Simulation summary

Formula  Space group  System  Method  Remark  ε(0)
ordered Mg0.8Hg0.2S  R3m, No. 160  -  PBEsol  doubtful  8.6
Ca2SF2  I4/mmm, No. 139  -  r2SCAN+D4  -  15.2
Li2PdH6  Fm-3m, No. 225  -  PBEsol  -  10.7
Na2LiTlI4  Cmmm, No. 65  biaxial ε_∥ = +1%, (010) plane  r2SCAN  -  15.7
SrZnO2  R-3m, No. 166  -  PBEsol+U  -  7.0
MgZn3Ge2O8  R-3m, No. 166  -  PBEsol  -  11.9
Y2SiMoO8  I-4  +2.4% biaxial strain in the (001) plane, other dimensions held  r2SCAN+D3(BJ)-ATM  -  16.3
Ca2WSeO8  I-4, No. 82  -  PBEsol  -  10.8
Na2LiI3Br6  C2/m  -  PBEsol  doubtful  9.7
RbZnScBr6  P312, No. 149  -  PBEsol  -  8.6
K4IBrCl2F4  Amm2, No. 38  biaxial ε_∥ = -4.5%, (001) plane  PBEsol  -  6.6
Ag3ZrF7  Cm, No. 8  in the unit cell of Ag3TiF7  r2SCAN  -  11.6